- 33R-SiC (R3m), +1.5% uniaxial strain along [11-20]: r2SCAN c-axis lattice parameter 82.98 Å, calculated density 3.190 g/cm³, average nearest-neighbor distance 1.886 Å, shortest bond length from C to its first coordination sphere 1.885 Å, distance from C to its farthest first-shell neighbor 1.899 Å, average transverse strain -0.204 % [experiment: unstrained SiC (33R, R3m): a = 3.08, c = 83.1 Å; unstrained SiC (phase not stated): density = 3.21 g/cm³ (platelets)]
- PtCu (P4mm), -1.5% uniaxial strain along [100]: LDA c-axis lattice parameter 10.63 Å, calculated density 16.62 g/cm³, average nearest-neighbor distance 2.551 Å, shortest bond length from Cu to its first coordination sphere 2.449 Å, distance from Cu to its farthest first-shell neighbor 2.718 Å, average transverse strain 0.636 % [experiment: unstrained PtCu (hongshiite, R-3m): density = 15.75 g/cm³]
- BrCl2K3 (P-3m1), -2% biaxial strain in the (0001) plane: PBE (remark: doubtful) c-axis lattice parameter 7.292 Å, distance from Br to its farthest first-shell neighbor 3.646 Å
- CoFe2Ni (P4/mmm): PBE (remark: doubtful) c-axis lattice parameter 5.524 Å